Calculated properties

Task: estimate the rVV10 result for monoclinic SnPtS$_{3}$Se in Cm.
Answer: bulk modulus 41 GPa

Task: estimate the SCAN+rVV10 result for a sheet of monoclinic ordered Hf$_{0.5}$Ti$_{0.5}$S$_{2}$ in C2/m (4-layer).
Answer: computed band gap 0.64 eV

Q: What does HSE06 hybrid DFT give for P$_{Ir}^{×}$ (4-fold site) in tetragonal LaIr$_{2}$GeP in P4/nmm (supercell of 30 atoms)?
A: The density of states within about 0.4 eV of the Fermi level is 0.351 states/eV per atom.

Q: What does DFT (PBEsol) give for orthorhombic NbVO$_{5}$ in Pnma?
A: The energy of formation is -2.57 eV per atom.